Task: estimate the DFT-PBE result for Ca2ZrSnO6 (space group I4/m) (on the lattice of Ca2ZrTiO6).
Answer: average nearest-neighbor distance ⟨dNN⟩ 2.106 angstrom and average distance from the Sn site to its 6 nearest neighbors 2.029 angstrom

Task: estimate the DFT-PBE result for InBPSb (space group Pmm2, orthorhombic).
Answer: average DOS within approximately ±0.2 eV of the Fermi level 0.456 states/eV per atom and average band velocity magnitude at EF 6.815 10⁵ m/s